Relaxed structures from a DFT study of Y on Al's site next to a vacancy of O in Al2O3 (R-3c)

They can include metastable forms and reference structures, such as a clean host or a free molecule. Learned potentials proposed many of the starting structures, and made any amorphous part.

A periodic cell (Al75O113Y, charge +3, net moment 1 μB), relaxed in HSE06:
189
Lattice="4.7596 10.9917 -4.3321 7.1393 -9.6178 -4.3321 -11.8989 -1.374 -4.3321" pbc="T T T"
Al -0.004 0.014 -11.058
Al -0.01 -2.701 -10.557
Al -2.375 1.376 -10.584
Al 2.374 1.369 -10.596
O -3.064 -5.391 -9.76
O -0.883 -4.122 -9.77
O -3.085 -2.864 -9.76
O 4.019 -1.295 -9.761
O -3.113 2.893 -9.759
O 1.658 2.861 -9.752
O -3.115 5.453 -9.786
O 1.641 -2.867 -9.708
O -0.734 -1.245 -9.729
O -3.307 0.005 -9.736
O 1.455 0.003 -9.736
O 6.212 -0.021 -9.747
O 4.022 1.238 -9.746
O -0.73 1.274 -9.738
O -0.92 4.139 -9.741
Al -4.751 5.46 -9.011
Al -4.664 -5.559 -8.925
Al -0.013 -5.518 -8.922
Al -2.381 -1.37 -8.904
Al 2.381 -1.355 -8.907
Al 7.164 -1.379 -8.922
Al -4.756 2.666 -8.916
Al 0.033 2.742 -8.905
Al 4.725 2.727 -8.921
Al -2.296 6.901 -8.889
Al -4.768 -8.262 -8.42
Al -2.374 -4.114 -8.437
Al -4.74 -0.015 -8.417
Al -0.003 0.01 -8.412
Al 4.775 0.006 -8.428
Al 9.511 0.013 -8.427
Al -2.297 4.109 -8.407
Al 2.404 4.143 -8.417
Al -4.799 8.306 -8.448
Al 2.375 -4.123 -8.332
O -4.043 4.161 -7.7
O -3.92 6.769 -7.663
O -3.844 -9.617 -7.573
O -1.659 -8.366 -7.586
O -6.421 -8.342 -7.568
O -4.037 -6.761 -7.583
O 0.706 -6.767 -7.614
O -6.236 -5.483 -7.58
O -1.465 -5.497 -7.596
O -4.038 -4.242 -7.603
O 0.729 -4.225 -7.554
O 5.482 -4.241 -7.572
O -6.439 -2.698 -7.564
O -1.661 -2.637 -7.603
O 3.116 -2.635 -7.55
O 7.89 -2.632 -7.598
O -3.84 -1.384 -7.579
O 0.934 -1.377 -7.575
O 5.681 -1.37 -7.576
O 10.467 -1.386 -7.579
O -6.366 -0.119 -7.57
O -1.658 -0.108 -7.578
O 3.128 -0.125 -7.565
O 7.872 -0.114 -7.582
O -4.016 1.523 -7.586
O 0.738 1.486 -7.573
O 5.495 1.499 -7.594
O 10.245 1.489 -7.571
O -6.189 2.731 -7.562
O -1.447 2.749 -7.576
O 8.061 2.729 -7.574
O 3.315 2.759 -7.592
O 0.743 4.012 -7.586
O 5.517 4.046 -7.578
O -6.28 5.534 -7.647
O -1.642 5.612 -7.57
O 3.174 5.633 -7.594
O 0.938 6.861 -7.58
O -1.65 8.104 -7.559
O -4.036 9.721 -7.574
O 3.299 -5.488 -7.536
O -6.425 8.122 -7.539
Al 2.34 -6.894 -6.783
Al -0.037 -2.727 -6.778
Al 4.776 -2.745 -6.817
Al 4.888 5.601 -6.761
Al -7.121 -6.853 -6.699
Al -2.382 -6.892 -6.741
Al -4.746 -2.754 -6.716
Al 9.536 -2.759 -6.749
Al -7.144 1.355 -6.741
Al -2.368 1.377 -6.732
Al 2.394 1.386 -6.738
Al 7.132 1.363 -6.733
Al 0.033 5.491 -6.732
Al -2.389 9.609 -6.741
Al -4.756 5.497 -6.524
Al 2.375 -9.645 -6.262
Al -4.728 -5.492 -6.257
Al -0.055 -5.514 -6.297
Al 4.77 -5.508 -6.251
Al -2.394 -1.361 -6.263
Al 7.187 -1.361 -6.291
Al 2.388 -1.347 -6.271
Al -9.506 2.729 -6.276
Al 0.012 2.75 -6.253
Al 4.757 2.775 -6.272
Al 2.41 6.862 -6.267
Al -7.145 -1.357 -6.226
Al -4.793 2.693 -6.224
Al -2.332 6.859 -6.23
O 1.593 -5.692 -5.481
O 6.307 -2.796 -5.499
O -0.732 -1.487 -5.459
O 4.018 -9.724 -5.407
O 1.63 -8.166 -5.432
O 6.401 -8.121 -5.41
O -0.926 -6.88 -5.429
O 3.822 -6.853 -5.375
O -3.09 -5.607 -5.42
O 6.408 -5.605 -5.411
O -5.448 -4.02 -5.409
O -0.713 -3.998 -5.437
O -8.004 -2.761 -5.364
O -3.292 -2.747 -5.418
O -10.27 -1.487 -5.393
O -5.487 -1.505 -5.41
O -7.875 0.113 -5.411
O -3.122 0.126 -5.423
O 1.657 0.104 -5.394
O 6.414 0.084 -5.411
O -5.69 1.346 -5.407
O -10.45 1.379 -5.418
O -0.938 1.391 -5.417
O 3.846 1.389 -5.444
O -7.862 2.626 -5.433
O 1.658 2.636 -5.419
O 6.407 2.61 -5.421
O -3.128 2.668 -5.435
O -5.465 4.213 -5.384
O -0.721 4.236 -5.412
O 4.048 4.24 -5.411
O -3.291 5.508 -5.38
O 1.477 5.493 -5.425
O 6.25 5.454 -5.386
O -0.709 6.748 -5.4
O 4.078 6.768 -5.431
O 1.672 8.355 -5.417
O 3.824 9.639 -5.409
O 4.008 -3.988 -5.327
O 1.544 -2.697 -5.344
O 4.025 -1.527 -5.302
O 6.363 8.312 -5.277
Al 2.258 -4.258 -4.748
Al 4.771 -8.259 -4.558
Al -2.378 -4.125 -4.574
Al -9.538 0 -4.586
Al -4.765 -0.017 -4.569
Al -0.038 0.018 -4.58
Al 4.768 0.06 -4.564
Al -2.362 4.113 -4.566
Al 2.387 4.119 -4.591
Al 4.688 8.277 -4.556
Al 5.064 -2.749 -4.264
Al 2.335 -7.014 -4.142
Al -4.731 -2.749 -4.075
Al -0.067 -2.743 -4.145
Al -7.155 1.35 -4.096
Al -2.399 1.378 -4.086
Al 2.374 1.394 -4.093
Al 4.732 5.425 -4.101
Al 0.022 5.492 -4.091
O 3.184 -5.448 -3.452
O 1.068 -4.015 -3.345
O -1.661 -2.86 -3.259
O 0.546 -1.245 -3.289
O 3.38 0.098 -3.273
O 0.723 1.264 -3.251
O 3.116 2.869 -3.259
O 0.927 4.122 -3.25
O 3.118 5.385 -3.259
O -4.031 -1.263 -3.245
O -6.221 -0.018 -3.25
O -1.5 0.032 -3.25
O -4.044 1.268 -3.25
O -1.667 2.867 -3.242
Y 2.469 -1.775 -2.715
Al -2.373 -1.361 -2.41
Al 0.004 2.745 -2.411
Al 0.008 0.014 -1.921

A periodic cell (Al75O113Y, charge +2), relaxed in HSE06:
189
Lattice="4.7596 10.9917 -4.3321 7.1393 -9.6178 -4.3321 -11.8989 -1.374 -4.3321" pbc="T T T"
Al -0.007 0.015 -11.061
Al -0.005 -2.705 -10.561
Al -2.373 1.392 -10.598
Al 2.38 1.371 -10.589
O -3.063 -5.392 -9.76
O -0.883 -4.123 -9.768
O -3.083 -2.862 -9.764
O 4.021 -1.293 -9.761
O -3.121 2.89 -9.758
O 1.66 2.86 -9.752
O -0.925 4.13 -9.751
O -3.106 5.457 -9.759
O 1.643 -2.866 -9.706
O -0.729 -1.249 -9.729
O -3.303 0.01 -9.741
O 1.459 0 -9.731
O 6.214 -0.019 -9.746
O 4.03 1.246 -9.741
O -0.728 1.27 -9.743
Al -4.749 5.452 -9.019
Al -4.666 -5.559 -8.924
Al -0.009 -5.518 -8.915
Al -2.38 -1.367 -8.91
Al 2.385 -1.359 -8.898
Al 7.163 -1.38 -8.923
Al -4.757 2.669 -8.919
Al 0.025 2.748 -8.916
Al 4.76 2.746 -8.913
Al -2.296 6.898 -8.887
Al -4.776 -8.263 -8.418
Al -2.374 -4.117 -8.438
Al -4.741 -0.014 -8.423
Al 0.001 0.009 -8.413
Al 4.775 0.009 -8.424
Al 9.512 0.016 -8.431
Al -2.296 4.113 -8.45
Al 2.407 4.138 -8.418
Al -4.798 8.305 -8.45
Al 2.379 -4.128 -8.325
O -4.046 4.161 -7.701
O -3.921 6.776 -7.654
O -3.841 -9.616 -7.571
O -1.656 -8.364 -7.584
O -6.426 -8.345 -7.583
O -4.033 -6.764 -7.588
O 0.718 -6.766 -7.607
O -6.232 -5.477 -7.587
O -1.459 -5.497 -7.596
O 3.306 -5.492 -7.55
O -4.033 -4.244 -7.604
O 0.73 -4.221 -7.556
O 5.494 -4.245 -7.585
O -6.435 -2.699 -7.568
O -1.663 -2.635 -7.607
O 3.116 -2.633 -7.556
O 7.893 -2.632 -7.602
O -3.84 -1.384 -7.583
O 0.934 -1.384 -7.564
O 5.68 -1.376 -7.576
O 10.466 -1.384 -7.578
O -6.367 -0.121 -7.571
O -1.657 -0.108 -7.582
O 3.128 -0.128 -7.562
O 7.872 -0.112 -7.584
O -4.02 1.52 -7.587
O 0.739 1.484 -7.575
O 5.497 1.495 -7.589
O 10.248 1.487 -7.577
O -6.193 2.727 -7.555
O 8.068 2.738 -7.576
O -1.449 2.751 -7.585
O 3.315 2.756 -7.591
O 0.744 4.01 -7.588
O 5.513 4.042 -7.577
O -6.289 5.541 -7.636
O -1.641 5.612 -7.571
O 3.165 5.631 -7.595
O 0.932 6.858 -7.584
O -1.651 8.107 -7.56
O -4.034 9.721 -7.572
O -6.425 8.125 -7.54
Al 2.365 -6.902 -6.753
Al -7.245 -6.838 -6.791
Al 4.774 -2.765 -6.813
Al -0.043 -2.734 -6.779
Al 4.895 5.609 -6.767
Al -2.38 -6.885 -6.739
Al -4.746 -2.76 -6.72
Al 9.536 -2.759 -6.75
Al -7.143 1.351 -6.736
Al -2.369 1.381 -6.738
Al 2.396 1.382 -6.739
Al 7.137 1.376 -6.741
Al 0.028 5.487 -6.738
Al -2.387 9.611 -6.735
Al -4.755 5.497 -6.524
Al 2.373 -9.633 -6.256
Al -4.754 -5.511 -6.262
Al -0.033 -5.512 -6.288
Al -2.394 -1.361 -6.267
Al 2.393 -1.365 -6.254
Al 7.186 -1.358 -6.295
Al -9.505 2.728 -6.274
Al 0.011 2.749 -6.263
Al 4.756 2.781 -6.276
Al 2.408 6.86 -6.271
Al 4.762 -5.519 -6.243
Al -7.149 -1.364 -6.229
Al -4.794 2.694 -6.226
Al -2.334 6.857 -6.234
O 3.833 -6.903 -5.451
O 1.605 -5.673 -5.479
O -0.721 -3.993 -5.451
O 6.324 -2.79 -5.5
O -0.727 -1.49 -5.462
O 4.019 -9.735 -5.411
O 1.647 -8.154 -5.419
O 6.407 -8.126 -5.415
O -0.923 -6.876 -5.427
O -3.097 -5.61 -5.425
O 6.413 -5.609 -5.417
O -5.45 -4.02 -5.411
O 4.044 -3.969 -5.373
O -8.008 -2.766 -5.368
O -3.293 -2.746 -5.422
O -10.27 -1.487 -5.39
O -5.489 -1.505 -5.412
O -7.874 0.11 -5.409
O -3.121 0.123 -5.429
O 1.658 0.101 -5.393
O 6.417 0.088 -5.412
O -5.692 1.344 -5.408
O -10.446 1.378 -5.419
O -0.936 1.387 -5.426
O 3.846 1.39 -5.442
O -7.862 2.625 -5.427
O 1.655 2.632 -5.42
O 6.405 2.611 -5.42
O -3.127 2.666 -5.441
O -5.466 4.213 -5.385
O -0.719 4.235 -5.42
O 4.039 4.234 -5.406
O -3.29 5.508 -5.382
O 1.474 5.492 -5.427
O 6.224 5.453 -5.359
O -0.709 6.75 -5.405
O 4.063 6.766 -5.421
O 1.67 8.351 -5.419
O 3.824 9.635 -5.412
O 1.588 -2.707 -5.284
O 4.037 -1.516 -5.306
O 6.364 8.309 -5.273
Al 4.76 -8.249 -4.581
Al 2.309 -4.305 -4.632
Al -2.381 -4.129 -4.58
Al -9.538 0.002 -4.582
Al -4.763 -0.017 -4.567
Al -0.038 0.018 -4.581
Al 4.77 0.059 -4.566
Al -2.36 4.112 -4.564
Al 2.384 4.117 -4.591
Al 4.685 8.273 -4.557
Al 5.066 -2.752 -4.278
Al 2.397 -6.912 -4.098
Al -4.733 -2.75 -4.079
Al -0.069 -2.748 -4.143
Al -7.149 1.355 -4.089
Al -2.401 1.38 -4.09
Al 2.376 1.39 -4.094
Al 4.731 5.424 -4.102
Al 0.023 5.491 -4.096
O 3.139 -5.388 -3.41
O 0.986 -3.994 -3.326
O -1.675 -2.857 -3.266
O 0.539 -1.237 -3.285
O -1.505 0.033 -3.254
O 3.377 0.09 -3.273
O -4.051 1.256 -3.268
O 0.724 1.265 -3.254
O -1.655 2.865 -3.26
O 3.116 2.865 -3.255
O 0.93 4.121 -3.253
O 3.118 5.383 -3.254
O -4.036 -1.267 -3.247
O -6.224 -0.018 -3.247
Y 2.457 -1.79 -2.727
Al -2.379 -1.362 -2.413
Al 0.003 2.745 -2.413
Al 0.009 0.013 -1.922

A periodic cell (Al75O113Y, charge +1, net moment 1 μB), relaxed in HSE06:
189
Lattice="4.7596 10.9917 -4.3321 7.1393 -9.6178 -4.3321 -11.8989 -1.374 -4.3321" pbc="T T T"
Al -0.006 0.019 -11.061
Al -0.011 -2.705 -10.557
Al -2.375 1.393 -10.599
Al 2.381 1.375 -10.587
O -3.085 -5.385 -9.75
O -0.891 -4.121 -9.763
O -3.095 -2.861 -9.755
O 4.021 -1.289 -9.764
O 1.637 -2.864 -9.708
O -0.736 -1.246 -9.729
O -3.303 0.012 -9.74
O 1.456 0.003 -9.735
O 6.214 -0.014 -9.744
O -0.728 1.271 -9.741
O 4.032 1.252 -9.741
O -3.117 2.884 -9.748
O 1.665 2.863 -9.745
O -0.917 4.126 -9.742
O -3.094 5.439 -9.731
O -5.539 6.933 -9.588
Al -4.747 5.453 -9.016
Al -4.718 -5.527 -8.911
Al -0.011 -5.511 -8.901
Al -2.384 -1.367 -8.906
Al 2.384 -1.358 -8.898
Al 7.156 -1.377 -8.907
Al -4.756 2.671 -8.917
Al 0.027 2.75 -8.913
Al 4.761 2.75 -8.907
Al -2.298 6.901 -8.888
Al -4.799 8.311 -8.452
Al -4.772 -8.25 -8.416
Al -2.379 -4.118 -8.425
Al -4.749 -0.013 -8.424
Al -0.002 0.011 -8.415
Al 4.772 0.009 -8.42
Al 9.507 0.015 -8.426
Al -2.296 4.117 -8.448
Al 2.407 4.142 -8.415
Al 2.382 -4.126 -8.318
O -4.051 4.157 -7.691
O -3.841 -9.605 -7.561
O -6.42 -8.351 -7.579
O -1.652 -8.36 -7.579
O -4.022 -6.763 -7.584
O 0.721 -6.761 -7.595
O -6.203 -5.51 -7.585
O -1.455 -5.493 -7.589
O 3.307 -5.505 -7.576
O -4.029 -4.239 -7.59
O 0.728 -4.223 -7.561
O 5.499 -4.239 -7.598
O -6.423 -2.666 -7.579
O -1.657 -2.633 -7.602
O 3.114 -2.627 -7.574
O 7.88 -2.636 -7.583
O -3.839 -1.379 -7.583
O 0.929 -1.373 -7.575
O 5.683 -1.377 -7.582
O 10.459 -1.384 -7.572
O -6.37 -0.107 -7.572
O -1.659 -0.103 -7.584
O 3.118 -0.115 -7.58
O 7.871 -0.116 -7.578
O -4.024 1.521 -7.585
O 0.736 1.488 -7.576
O 5.496 1.497 -7.588
O 10.248 1.485 -7.576
O -6.198 2.73 -7.552
O 8.067 2.733 -7.58
O -1.45 2.753 -7.58
O 3.313 2.76 -7.587
O 0.746 4.012 -7.583
O 5.509 4.043 -7.573
O -6.297 5.54 -7.627
O -1.639 5.614 -7.564
O 3.161 5.633 -7.587
O -3.922 6.777 -7.648
O 0.929 6.861 -7.583
O -1.649 8.109 -7.558
O -4.034 9.726 -7.565
O -6.429 8.126 -7.535
Al -7.239 -6.838 -6.787
Al 4.769 -2.762 -6.775
Al -0.021 -2.73 -6.759
Al 4.898 5.617 -6.771
Al -2.375 -6.877 -6.737
Al 2.371 -6.888 -6.744
Al -4.761 -2.758 -6.735
Al 9.524 -2.755 -6.736
Al -7.148 1.351 -6.734
Al -2.372 1.382 -6.737
Al 2.395 1.383 -6.737
Al 7.138 1.373 -6.741
Al 0.028 5.49 -6.733
Al -2.387 9.613 -6.733
Al -4.76 5.501 -6.521
Al 2.373 -9.627 -6.255
Al -4.754 -5.514 -6.265
Al -0.012 -5.499 -6.266
Al 4.767 -5.522 -6.259
Al -2.397 -1.365 -6.268
Al 2.39 -1.363 -6.261
Al 7.155 -1.372 -6.268
Al -9.514 2.738 -6.262
Al 0.01 2.749 -6.261
Al 4.754 2.783 -6.271
Al 2.406 6.863 -6.268
Al -7.15 -1.37 -6.245
Al -4.797 2.7 -6.227
Al -2.334 6.859 -6.233
O 3.84 -6.911 -5.462
O 1.631 -5.639 -5.457
O 4.048 -4.015 -5.456
O -0.742 -1.482 -5.461
O 4.018 -9.736 -5.409
O 1.646 -8.145 -5.417
O 6.41 -8.126 -5.415
O -0.917 -6.869 -5.42
O -3.098 -5.609 -5.419
O 6.416 -5.611 -5.421
O -5.455 -4.019 -5.413
O -0.735 -3.994 -5.445
O -8.008 -2.759 -5.353
O 6.255 -2.77 -5.443
O -3.3 -2.744 -5.42
O -10.283 -1.47 -5.362
O -5.49 -1.5 -5.41
O 4.037 -1.487 -5.392
O -7.874 0.111 -5.409
O -3.125 0.125 -5.429
O 1.652 0.108 -5.401
O 6.419 0.102 -5.415
O -10.444 1.381 -5.415
O -5.693 1.351 -5.403
O -0.938 1.388 -5.424
O 3.846 1.392 -5.442
O -7.865 2.631 -5.419
O 1.653 2.635 -5.418
O 6.406 2.618 -5.421
O -3.126 2.666 -5.444
O -5.471 4.215 -5.384
O -0.719 4.235 -5.422
O 4.035 4.235 -5.398
O -3.291 5.509 -5.388
O 1.473 5.495 -5.42
O 6.222 5.456 -5.354
O -0.707 6.753 -5.405
O 4.059 6.767 -5.413
O 1.665 8.35 -5.411
O 3.822 9.634 -5.409
O 1.533 -2.711 -5.344
Al 4.763 -8.246 -4.581
Al 2.38 -4.248 -4.569
Al -2.385 -4.125 -4.578
Al -9.537 0.006 -4.578
Al -4.766 -0.015 -4.566
Al -0.039 0.015 -4.578
Al 4.769 0.034 -4.575
Al -2.361 4.117 -4.567
Al 2.38 4.116 -4.582
Al 4.683 8.273 -4.55
Al 4.882 -2.795 -4.196
Al 2.396 -6.902 -4.102
Al -4.735 -2.747 -4.086
Al -0.067 -2.747 -4.145
Al -7.147 1.361 -4.086
Al -2.404 1.381 -4.089
Al 2.38 1.385 -4.093
Al 4.725 5.426 -4.097
Al 0.017 5.493 -4.091
O 3.151 -5.431 -3.394
O 0.974 -3.99 -3.319
O -1.679 -2.855 -3.262
O 0.529 -1.234 -3.294
O -1.511 0.038 -3.25
O 3.377 0.089 -3.281
O -4.054 1.258 -3.267
O 0.726 1.266 -3.252
O -1.65 2.865 -3.266
O 3.112 2.869 -3.25
O 0.929 4.122 -3.251
O -4.037 -1.265 -3.245
O -6.225 -0.015 -3.244
O 3.112 5.387 -3.245
Y 2.465 -1.816 -2.722
Al -2.379 -1.36 -2.411
Al 0.004 2.744 -2.408
Al 0.018 0.009 -1.922

A periodic cell (Al75O113Y, charge +2), relaxed in HSE06:
189
Lattice="4.7596 10.9917 -4.3321 7.1393 -9.6178 -4.3321 -11.8989 -1.374 -4.3321" pbc="T T T"
Al 0.006 0.002 -11.079
Al 0.009 -2.754 -10.602
Al -2.379 1.379 -10.591
Al 2.387 1.373 -10.586
O -3.125 -5.366 -9.75
O -0.924 -4.129 -9.77
O 1.655 -2.855 -9.755
O 6.22 0.002 -9.754
O -0.931 4.106 -9.758
O -3.118 5.374 -9.75
O -3.119 -2.845 -9.735
O -0.716 -1.254 -9.749
O 4.033 -1.262 -9.748
O -3.3 0.004 -9.711
O 1.456 0.005 -9.742
O -0.74 1.255 -9.716
O 4.034 1.263 -9.742
O -3.124 2.837 -9.712
O 1.655 2.857 -9.741
Al -2.356 -1.373 -8.992
Al -4.803 2.796 -8.961
Al -4.77 -5.481 -8.896
Al -0.001 -5.504 -8.917
Al 2.391 -1.374 -8.915
Al 7.136 -1.367 -8.909
Al 4.773 2.745 -8.908
Al 0.016 2.756 -8.92
Al -2.391 6.865 -8.91
Al -2.381 -4.167 -8.46
Al -2.38 4.148 -8.452
Al -4.762 -8.235 -8.401
Al 2.388 -4.121 -8.437
Al -4.768 -0.014 -8.423
Al 0.026 -0.004 -8.427
Al 4.761 0.006 -8.43
Al 9.511 0.007 -8.419
Al 2.391 4.115 -8.42
Al -4.764 8.242 -8.426
O -1.578 -2.698 -7.667
O -3.845 -9.614 -7.577
O -6.413 -8.358 -7.567
O -1.66 -8.357 -7.574
O -4.026 -6.753 -7.57
O 0.735 -6.756 -7.576
O -6.22 -5.491 -7.584
O -1.452 -5.501 -7.583
O 3.326 -5.501 -7.598
O 0.753 -4.257 -7.595
O -4.022 -4.227 -7.577
O 5.49 -4.202 -7.581
O -6.441 -2.651 -7.61
O 3.107 -2.636 -7.59
O 7.87 -2.623 -7.578
O 0.925 -1.378 -7.584
O 5.685 -1.359 -7.58
O 10.444 -1.361 -7.581
O 3.105 -0.11 -7.582
O 7.869 -0.104 -7.567
O 0.709 1.484 -7.558
O 5.49 1.487 -7.569
O 10.246 1.488 -7.57
O 3.303 2.743 -7.574
O 8.064 2.748 -7.567
O -6.203 2.754 -7.627
O -1.429 2.802 -7.6
O -4.02 3.97 -7.576
O 0.737 4.009 -7.577
O 5.494 4.005 -7.575
O -6.408 5.61 -7.593
O -1.656 5.603 -7.581
O 3.11 5.603 -7.58
O -3.844 6.859 -7.59
O 0.927 6.852 -7.575
O -6.413 8.134 -7.587
O -1.669 8.115 -7.57
O -4.034 9.729 -7.582
O -6.397 -0.113 -7.534
O -1.674 -0.142 -7.521
O -3.837 -1.35 -7.426
O -4.006 1.335 -7.377
Al -2.272 1.475 -6.85
Al -7.141 -6.862 -6.754
Al 0.09 -2.797 -6.756
Al 9.524 -2.741 -6.759
Al -2.372 -6.87 -6.734
Al 2.388 -6.855 -6.722
Al -4.833 -2.815 -6.727
Al 4.757 -2.726 -6.747
Al -7.183 1.406 -6.745
Al 2.386 1.371 -6.739
Al 7.136 1.375 -6.745
Al -4.765 5.508 -6.749
Al -0.006 5.491 -6.736
Al 4.756 5.494 -6.749
Al -2.375 9.631 -6.745
Al -2.248 -1.654 -6.431
Al 2.381 -9.623 -6.293
Al -4.748 -5.529 -6.253
Al 0 -5.516 -6.262
Al -7.214 -1.398 -6.27
Al 2.386 -1.363 -6.265
Al 7.133 -1.374 -6.261
Al 4.755 2.746 -6.255
Al -9.535 2.772 -6.254
Al -4.787 2.801 -6.287
Al 0.035 2.771 -6.259
Al -2.38 6.876 -6.261
Al 7.133 6.883 -6.273
Al 4.774 -5.46 -6.219
Al 2.376 6.858 -6.242
O 4.031 -9.735 -5.413
O 1.668 -8.129 -5.419
O 6.396 -8.131 -5.431
O -0.918 -6.876 -5.411
O 3.853 -6.848 -5.399
O -3.099 -5.61 -5.411
O 1.655 -5.605 -5.419
O 6.42 -5.596 -5.386
O -5.476 -4.077 -5.4
O -0.73 -4.009 -5.433
O 4.021 -3.997 -5.415
O -8.097 -2.773 -5.423
O -3.289 -2.713 -5.399
O 1.455 -2.743 -5.422
O 6.21 -2.742 -5.418
O -5.617 -1.688 -5.429
O -10.252 -1.48 -5.421
O -0.753 -1.502 -5.438
O 4.023 -1.48 -5.427
O -7.875 0.114 -5.415
O 1.633 0.112 -5.418
O 6.425 0.114 -5.385
O -1.01 1.329 -5.415
O -10.446 1.378 -5.408
O 3.836 1.372 -5.404
O -5.819 1.561 -5.442
O -3.124 2.476 -5.373
O 1.642 2.63 -5.404
O 6.426 2.636 -5.386
O -7.927 2.664 -5.416
O -0.743 4.214 -5.412
O 4.031 4.235 -5.418
O -5.484 4.256 -5.43
O -3.3 5.481 -5.431
O 1.447 5.485 -5.411
O 6.206 5.521 -5.435
O -0.728 6.752 -5.415
O 4.025 6.76 -5.416
O 1.659 8.344 -5.397
O 6.39 8.358 -5.431
O 3.833 9.631 -5.431
Y -4.551 0.018 -4.94
Al 4.753 -8.246 -4.569
Al 2.373 -4.125 -4.575
Al -9.52 0.002 -4.565
Al -0.012 -0.026 -4.585
Al 4.752 -0.009 -4.576
Al 2.382 4.123 -4.569
Al 4.753 8.251 -4.582
Al -2.372 -4.141 -4.548
Al -2.371 4.176 -4.549
Al 2.383 -6.871 -4.088
Al -0.009 -2.767 -4.09
Al 4.742 -2.755 -4.106
Al -7.156 1.38 -4.071
Al 2.362 1.371 -4.092
Al 0.009 5.512 -4.081
Al 4.743 5.513 -4.105
Al -4.788 -2.802 -4.046
Al -2.251 1.544 -3.894
O 0.917 -4.126 -3.264
O 3.091 -2.861 -3.259
O 0.695 -1.255 -3.263
O -1.533 -0.013 -3.332
O 3.28 -0.004 -3.252
O 0.687 1.264 -3.258
O 3.089 2.86 -3.255
O 3.104 5.389 -3.26
O 3.107 -5.385 -3.245
O -1.648 -2.873 -3.247
O -4.009 -1.328 -3.223
O -6.213 0.018 -3.248
O -3.92 1.3 -3.196
O -1.579 2.969 -3.203
O 0.927 4.137 -3.238
Al -2.383 -1.403 -2.383
Al 2.352 -1.386 -2.412
Al 0.049 2.775 -2.36
Al 0.011 0.007 -1.911
